Computed values

At the MACE-MPA-0 (machine-learned potential) level, AgCaGe (P6$_{3}$/mmc) (remark: without LO-TO splitting) shows a highest zone-center phonon frequency of 188 cm⁻¹.